r2SCAN run on LaCo2Ni3 (space group Pmma) finished: N(E_F) = 0.62 per eV per atom
r2SCAN+U run on Cu2Fe5O24P6 (space group P-1) finished: magnetic moment = 0.00 μB/atom
r2SCAN run on Ca2In17 (space group R-3m) finished: shortest In–In distance = 2.85 angstrom, Ca–In nearest-neighbor distance = 3.49 angstrom
r2SCAN run on VNi14Al (space group P4/mmm) finished: per-atom electron population of the occupied V(3d) states = 3.9, centre of gravity of the occupied V 3d states with respect to the Fermi energy = -2.70 eV, per-atom electron population of the occupied Ni(3d) states = 8.8, centre of gravity of the occupied Ni 3d states with respect to the Fermi energy = -2.30 eV, per-atom electron population of the occupied Al(3p) states = 2.6, centre of gravity of the occupied Al 3p states with respect to the Fermi energy = -4.47 eV
r2SCAN run on B2GaRu2 (space group I4/mmm) finished: ΔE_f = -0.31 eV per atom
r2SCAN+rVV10 run on Cs6P4Tc (space group P63mc) finished: computed VBM–CBM gap = 0.00 eV
r2SCAN shifted to the HSE06 gap run on Na6Sr3P4S16 (space group R3m) finished: absorption threshold for vertical transitions at α = 1 μm⁻¹ = 3.93 eV, computed excess of the optical onset over the energy gap = 0.46 eV, absorption threshold for vertical transitions at α = 10 μm⁻¹ = 4.93 eV, direct absorption coefficient at 589 nm = 0.00 per μm, ideal solar conversion efficiency of a 0.5 micron thick PV cell without phonon-assisted absorption = 0.2 %
r2SCAN run on Ca3La2Ru2 (space group C2/m) finished: optical absorption per unit volume of a small spherical particle in water between 400 and 700 nm = 20 μm²/μm³, optical absorption per unit volume of a small spherical particle in water between 700 and 1350 nm = 5.5 μm²/μm³
r2SCAN run on Hf5Zn (space group P4/mmm) finished: hafnium 5d density of states at the Fermi energy per eV per hafnium atom = 1.10, zinc 3d density of states at the Fermi energy per eV per zinc atom = 0.016
r2SCAN+rVV10 run on Fr4HfTe4 (space group I-42m) finished: average electron effective mass = 1.00 m_e
r2SCAN run on AuMg3Zn8 (space group R3m) finished: resistivity–mean free path product along the worst axis = 16.2 ×10⁻¹⁶ Ω m²
r2SCAN+rVV10 shifted to the HSE06 gap run on KCd2Cl5 (space group Cmcm) finished: a-axis refractive index at 589 nm = 1.82, refractive index for 589 nm light polarised parallel to the b-axis = 1.82, refractive index along the c axis at 589 nm = 1.84
r2SCAN+U run on pyroxene Ge2LiO6V finished: K_0 = 104 GPa
r2SCAN run on AuBiPd6 (space group Fm-3m) finished: real part of the dielectric constant at a wavelength of 633 nm = -8.4, dielectric loss factor ε″ at 633 nm wavelength = 21
r2SCAN run on GaIrPdSnSr (space group P4/nmm) finished: optical absorption per unit volume of a small spherical particle in water between 400 and 700 nm = 25 μm²/μm³, optical absorption per unit volume of a small spherical particle in water between 700 and 1350 nm = 5.9 μm²/μm³
r2SCAN run on Co4Hf5 (space group C2/m) finished: ⟨V_Bader⟩(Hf) = 15.2 Å³, ⟨V_Bader⟩(Co) = 18.2 Å³